First-principles data

| crystal | space group | functional | result |
|---|---|---|---|
| Zn2SiSe4 | I-4 | HSE06 | calculated least direct gap 2.82 eV; calculated band gap with spin-orbit coupling 2.68 eV |
| RbYS2 (0001) surface | R-3m | r2SCAN+rVV10 | surface energy 0.64 J/m2 |